Computed values

Q: What does r²SCAN give for hexagonal Al₃Pd₂RhZr₃ (#189)?
A: The formation energy is -0.8 eV per atom.

Q: What does r²SCAN give for Mg3Pt3Ga2 (P63/mcm)?
A: The formation energy is -0.7 eV per atom.

Q: What does r²SCAN give for Hf3NiPt2Al3 (P-62m)?
A: The bulk modulus is 170 GPa.

Q: What does r2SCAN + spin-orbit coupling give for C8H22I6N2Pb (P21/c)?
A: The valence spin splitting is 0.00 meV, the valence spin splitting coefficient α is 0.00 eV Å, the conduction spin splitting is 0.00 meV and the conduction spin splitting coefficient α is 0.00 eV Å.

Q: What does r²SCAN give for monoclinic K₂Cu₅(OH)₄Cl₈·2H₂O (#7)?
A: The elastic constant (C11) is 44.7 GPa, the elastic constant (C12) is 17.4 GPa, the elastic constant (C13) is 14.7 GPa, the elastic constant (C22) is 37.4 GPa, the elastic constant (C23) is 12.8 GPa and the elastic constant (C33) is 44.2 GPa.

Q: What does r²SCAN give for monoclinic Pd₃NiZr₃As₄ (#6)?
A: The plasma frequency is 1.01 eV, the rms Fermi velocity is 2.41 ×10⁵ m/s, the resistivity times mean free path is 127 ×10⁻¹⁶ Ω m², the lowest plasma frequency is 0.81 eV, the highest plasma frequency is 1.12 eV and the resistivity times mean free path along best axis is 100 ×10⁻¹⁶ Ω m².

Task: estimate the r²SCAN result for monoclinic V₅NaS₈ (#8).
Answer: magnetisation 0.093 T

Task: estimate the r²SCAN result for Hf₂CS MAX phase.
Answer: states at the Fermi level per eV per atom of its element (Hf 5d) 0.25, states at the Fermi level per eV per atom of its element (C 2p) 0.028 and states at the Fermi level per eV per atom of its element (S 3p) 0.026

Q: What does r²SCAN give for hexagonal Ga₆Ir₄Y (#187)?
A: The unscreened plasma energy of free electrons is 4.35 eV, the least unscreened plasma energy over polarisations is 3.21 eV, the lowest plasmon is 17.77 eV, the plasmonic quality −ε1/ε2 at 633 nm is 0.09, the sunlight absorbed by an opaque piece is 38 % and the daylight through a 10 nm film is 24 %.

Q: What does r2SCAN+rVV10 give for orthorhombic MnCaSrTe₃ (#63)?
A: The mean Bader charge (Sr) is 1.51 e, the mean Bader charge (Ca) is 1.46 e, the mean Bader charge (Mn) is 0.86 e and the mean Bader charge (Te) is -1.28 e.

Task: estimate the r2SCAN+rVV10 result for Cs2CdCl2F2 (I4/mmm).
Answer: electron density of states mass 0.50 m_e, effective density of conduction states at 300 K 8.9e+18 per cm³, distance to the next conduction band 2.48 eV, hole mass 3.8 m_e, hole density of states mass 5.6 m_e and effective density of valence states at 300 K 3.4e+20 per cm³

Task: estimate the r²SCAN result for tetragonal Ni₂Ti₂Sb (#127).
Answer: electrons per atom (filled shells, Ti 3d) 3.0, band centre from the Fermi level (filled shells, Ti 3d) -2.20 eV, electrons per atom (filled shells, Ni 3d) 8.9, band centre from the Fermi level (filled shells, Ni 3d) -2.46 eV, electrons per atom (filled shells, Sb 5s) 1.6 and band centre from the Fermi level (filled shells, Sb 5s) -10.83 eV